First-principles data

We ran DFT-r2SCAN on Zn_Si (4-fold site) in NiIrSi4 (R-3m) (sublattice concentration 1/16) and found that its substitution energy is 0.40 eV.
We ran MS-B86bl on As_Si (12-fold site) in Ti10Si7 (P-31m) (sublattice concentration 1/14) (remark: doubtful: it includes the strain energy of another functional's geometry) and found that its substitution energy is -0.71 eV.
We ran optPBE-vdW on Mg_W in hexagonal WSi2 (sublattice concentration 1/9) and found that its substitution energy is 1.85 eV.
We ran MACE-MPA-0 (machine-learned potential) on Zr substituting for Hf in HfRhCuAl (F-43m) (1 in 8) and found that its substitution energy is 0.06 eV.
When Co_Zr in Ruddlesden-Popper ZrBa2O4 (sublattice concentration 1/5) is calculated with DFT-PBEsol (remark: doubtful), the substitution energy is 7.98 eV.
We ran DFT-HSE06 on P_N (next to 4 Hf) in Hf2CuLaN4 (Cmcm) (sublattice concentration 1/16) and found that its substitution energy is 1.65 eV.
We ran DFT-HSE06 on Pb_Al (site 1 of 2) in LiHAlPO5 (P-1) (sublattice concentration 1/4) and found that its substitution energy is 7.91 eV.
When Mg_Mo in MoP (P3m1) (sublattice concentration 1/18) is calculated with r²SCAN+SOC (remark: doubtful: it includes the strain energy of another functional's geometry), the substitution energy is 1.59 eV.